Simulation summary

When LaPtSi (space group I4_1md, tetragonal) (ε_biax = -1.5% in the (001) plane) is calculated with vdW-DF-cx, the DOS near E_F (about ±0.2 eV) is 0.626 states/eV per atom and the mean in-plane stress σ_∥ (positive = tensile) is -2.300 GPa. We ran r2SCAN+D3(BJ)-ATM on BeZn2S3 (space group Imm2) (remark: without LO-TO splitting) and found that its ω_max(Γ) is 544 cm^-1. We ran DFT-PBEsol on TiNb3C3 (space group R3m, rhombohedral) (remark: doubtful: the cell is unstable against strain in DFT) and found that its C11 is 430.5 GPa, its C12 is 154.2 GPa, its C13 is 134.6 GPa, its C33 is 415.2 GPa and its C44 is -105.3 GPa. When NaO3 (space group P21) (-0.5% uniaxial strain along [001]) is calculated with DFT-PBEsol, the softest optical mode frequency at q = 0 (negative if unstable) is 68.61 cm^-1.